Calculated properties

formula; space group; system; functional; remark; result
H at an O vacancy site in amorphous Ga Zn oxide with Ga and Zn in the atomic ratio 5:1; -; total charge 0, r(H–Ga) = 1.61 Å, r(H–Zn) = 1.85 Å, r(H···O) = 2.41 Å to the nearest O; r2SCAN; a learned potential made the glass; H Bader charge -0.40 e
aluminum (111) surface, bare before adsorption, with 21.8 × 10¹⁴ F atoms/cm² adsorbed; -; reaction 1/2 F2(g) → F(surface), simulation cell with a 0.83 nm² cross-section parallel to the surface; rev-vdW-DF2//r2SCAN+rVV10; "r2SCAN+rVV10 missed its lab check; a rebuilt layer, which a real surface needn't reach"; "avg. reaction energy, zero to current coverage -4.57 eV; coverage-averaged reaction energy, 14.5 nm⁻² → this coverage -4.70 eV"
cluster of 3 Co atoms on the bare ZrN(100) surface; -; most stable cluster geometry obtained, surface reaction not included; r2SCAN+rVV10; "this method missed its lab check; its magnetic state differs between methods; the reference is hcp Co, though this method puts fcc lower"; E_f/atom, referenced to the bulk metal 1.47 eV
anatase TiO₂; -; Al on the Ti site (Al_Ti), charge 0, spin 1/2, about Cs symmetry, nucleus: O with 3 Ti at 1.92 to 2.00 Å, 2.72 Å from the atom with the most spin, mean of 2 alike; HSE06; a lower, rearranged state exists; "oxygen-17 hyperfine interaction tensor eigenvalue closest to zero -2.08 MHz; intermediate-magnitude principal value of the ¹⁷O hyperfine tensor -2.24 MHz; principal component of A(¹⁷O) with the largest absolute value -21.2 MHz; A_iso^core(¹⁷O) 5.25 MHz"
bare Mo(110) surface; -; "surface Mo atom (bonded to 10 Mo, and to O of the adsorbate; 0.1 Å above the adsorbate-free surface's top heavy atom) beside intact adsorbed H2O, at a coverage of 0.89/nm²"; r2SCAN+rVV10; at best metastable, as a reacted form is lower; "length of the shortest molybdenum–molybdenum bond 2.73 Å; max. Mo-Mo bond distance 3.16 Å; substrate–adsorbate bond distance d(Mo–O) 2.29 Å"
glassy InGaZnO₄; -; "Zn atom (bonded to 4 O and 1 H; to 4 O without the defect; 1.72 Å from the defect) at an O vacancy holding two H (charge 0; as two H on metals; the missing O was bonded to 1 Ga and 3 Zn; nearest metals Zn at 1.7 Å, Zn at 1.9 Å, Zn at 2.5 Å, Ga at 3.1 Å and In at 3.4 Å)"; r2SCAN; "such values missed their lab check; a learned potential made the glass"; "⁶⁷Zn C_Q 21.9 MHz; quadrupolar asymmetry parameter ηQ 0.15"
gas-phase dissociative ionization e⁻ + IrCp(CO)(OH2) → IrCp(CO) + H2O⁺ + 2 e⁻; -; -; B2GP-PLYP-D3(BJ)//ωB97X-D3(BJ); "not checked against measurements; a ground state's spin is unsure"; 0 K thermochemical threshold energy 13.47 eV
magnesium–niobium neutral-atom pair in isolation; -; different orbitals for different spins, lowest state found; scalar-relativistic r2SCAN; spin-contaminated, so the true ground state's may differ; net number of unpaired spins at a separation of 2.6 Å 5
reaction Ti(CH3)(Cp)* → Ti(CH3)* + (Cp)* on Si-terminated C54-TiSi2(111); -; -; harmonic transition-state theory on rev-vdW-DF2; "this method missed its lab check on barriers; the surface itself rearranges"; lg(k_rev/s⁻¹) at 300 °C, site-normalised, unit coverages 6.2
SiHCl₃···(CH₃)₂NNH₂ precursor complex on the gas-phase protolysis pathway to SiCl₃NHN(CH₃)₂ + H₂; -; multiplicity: singlet; r2SCAN-D4//ωB97X-D3(BJ); not checked against measurements; ΔH(298 K) relative to separated reactants -26.4 kJ mol⁻¹
non-crystalline SiO₂ with 4.1 surface OH groups per square nanometer; -; "reaction O-H* + ZrCp(NMe2)3 → O-Zr(C5H5)(NMe2)2* + HNMe2 (with further changes of bonds; ZrCp(NMe2)3 = (cyclopentadienyl)tris(dimethylamido)zirconium), A = 1.45 nm², P = 10 Pa"; transition-state theory on optB88-vdW//r2SCAN+rVV10; "r2SCAN+rVV10 missed its lab check on sticking probabilities; an upper limit; no saddle was found; one patch of a glass that a learned potential made; the slab has a lower form"; log10 of the reaction probability at 250 °C 0.0
shorted thin-film capacitor of wurtzite-structured Al₀.₆₇Sc₀.₃₃N(0001) with Ti-terminated TiN(111) as top and bottom electrodes; -; 8 cation planes thick, ordered alloy with zigzag chains of the rarer cation, rock-salt TiN strained to fit the film, abrupt single-domain model, with 1 N added for each outermost cation at its top interface, polarized toward the top interface; TASK on r2SCAN+rVV10 geometries; "not checked against measurements; the electrode is strained by up to 5.6%"; out-of-plane electric field E_film (negative if opposed to the polarization P) 8.9 MV/cm
an O vacancy in amorphous In-Ga-Zn oxide (In:Ga:Zn = 1:3:6); -; Fermi level at the conduction band minimum, against ½O2; HSE06 (relaxed in HSE06); "a learned potential made the glass; not checked against measurements"; sample-to-sample standard deviation of the sum of the lowest formation energy and the long-range migration barrier, charge state +2 0.39 eV
gaseous CoF(NH2); -; name: amidofluorocobalt; ωB97X-D3(BJ); -; "Co–F separation 1.775 Å; Co–N separation 1.801 Å; angle subtended at Co by F and N 171 degrees"
Nb at the coincidence interface of Mo(110) with bcc Ta(110); -; one solute atom per 0.63 nm², matched at 9:8 surface cells, rotated by 19.5°, Ta strained by 1.1% and 1.1%; PBEsol; "not checked against measurements; an idealized interface, with no sites tried inside the Ta; an atom of the conductor has entered the other material"; energy change on moving the solute from a substitutional site in bulk Mo to the most stable segregation site 0.06 eV
free-standing Hf₀.₅Zr₀.₅O₂ slab (parent phase: polar orthorhombic Pca21, orientation: (001), cation layers: 8); -; polar axis ∥ c, alternating Hf/Zr planes, 2 × (O → 2 F) per face per 26 Å², +/− faces from as-cut P; HSE06 on r2SCAN+rVV10 geometries; "not checked against measurements; the film left that phase as it relaxed, and what it became depends on the search"; "slab excess energy over the bulk crystal and isolated HF and H₂O at 0 K, divided by the combined area of both faces -1.583 J m⁻²; energy with respect to the bulk monoclinic (P21/c) phase and isolated HF and H₂O molecules at 0 K -259.5 meV per cation; electron potential energy in vacuum outside the positive polar surface minus that outside the negative one 0.00 eV"
a single Mo adatom on one layer of pseudomorphic Au on W(110); -; -; PBEsol; "not checked against measurements; the added element's arrangement is assumed"; "minimum activation energy for surface diffusion by hopping 0.434 eV; energy barrier for the exchange mechanism with a surface atom 0.616 eV"
clean GaN(101̄0) slab; -; "surface N atom (bonded to H and 3 Ga; level with the adsorbate-free surface's top heavy atom) beside reacted H2S (split into SH (on Ga) and H (on N)), at a coverage of 1.01/nm²"; HSE06 ΔSCF on r2SCAN+rVV10 geometries; "its lab check passed, but had no case like this; other products may be lower"; "N 1s BE (vs. E_vac of the adsorbate-free surface, one-point calibration to experiment) 402.73 eV; XPS chemical shift of N 1s from the substrate component 0.94 eV"
amorphous Ga2O3; -; O atom (bonded to 3 Ga at 1.83 to 1.96 Å), defect-free, quenched sample 3; HSE06 on r2SCAN geometries; "such values missed their lab check; a learned potential made the glass"; ¹⁷O quadrupolar coupling constant C_Q 5.87 MHz
wurtzite AlN with Mg on 8.33% of the cation sites and Ti on 8.33% of the cation sites; -; (0001) film at +3% biaxial strain, one quasi-random Al40Mg4Ti4N48 cell; PBEsol; the same calculation in r2SCAN+rVV10 missed its lab check; "basal-plane high-frequency permittivity ε∞,11, 3 ∥ c 5.09; ion-clamped dielectric constant parallel to c 5.49"
t-phase HfO₂ (P42/nmc) with 3.12% Ca (cation-site basis) and 1.56% compensating O vacancies (O-site basis); -; film constrained in plane to the (111) net of the polar phase, biaxially strained by +2%, own lowest-energy orientation, alloy modeled by one Hf₃₁CaO₆₃ SQS; LDA; "not checked against measurements; the tetragonal cell is distorted, and is tetragonal only on average"; orientationally averaged ε∞ 5.08
BN; No. 216; Sn_B at the (111) intrinsic stacking fault, charge state +1; PBEsol on r2SCAN geometries; not checked against measurements; dopant segregation energy at the site closest to the fault plane, taken from the side of the polar fault with the lower dopant energy, negative values meaning segregation is favored -0.458 eV
yttrium–antimony neutral-atom pair in isolation; -; b = 0 trajectory on the lowest electronic state found, as a function of relative translational energy; scalar-relativistic MP2; not checked against measurements; distance of closest approach r0 at E = 3000 eV 0.4932 Å
amorphous In-Zn oxide (In:Zn = 1:1); -; "O atom (bonded to 3 In and 1 Zn; 2.59 Å from the defect) at an O vacancy holding two H (charge 0; as two H on metals; the missing O was bonded to 4 In; nearest metals In at 2.1 Å, In at 2.2 Å, In at 2.2 Å, In at 2.3 Å and Zn at 3.5 Å)"; HSE06 on r2SCAN geometries; "such values missed their lab check; a learned potential made the glass; the sign means little, as η is near 1"; ¹⁷O quadrupolar coupling constant C_Q -3.16 MHz